{"compound": "ST12 Ge", "system": "(001) facet, film thickness: 8.9 Å, termination: H", "method": "r²SCAN", "remark": "doubtful: it includes the strain energy of another functional's geometry", "surface energy referenced to the bulk and molecular H2 [J/m2]": 0.398}